Calculated properties

| compound | case | method | remark | Si–O distance (attacked atom to the molecule's O) [Å] |
|---|---|---|---|---|
| hydrogenated amorphous silicon carbide (a-SiC:H, 42 at.% H, Si40C44H60 cell) | reaction Si-H + CH3OH → Si-OCH3 + H2 of one molecule with one Si-H bond, at one 1.49 Å bond picked as typical, with the attacked Si bonded to 1 H and 3 C, and the leaving H to 1 Si, in the product | r2SCAN+rVV10 | the glass is a bond-switching model | 1.64 |
| amorphous SiO2 (OH/Si = 1/6, modeled as Si36O75H6) | reaction Si-OH + CH3OH → Si-OCH3 + H2O of one molecule with one Si-OH bond, at one 1.61 Å bond picked for a low transition state, with the attacked Si bonded to 4 O, and the leaving O to 1 H and 1 Si at an angle of 121° to the bond, in the product | r2SCAN+rVV10 | the glass is a bond-switching model | 1.59 |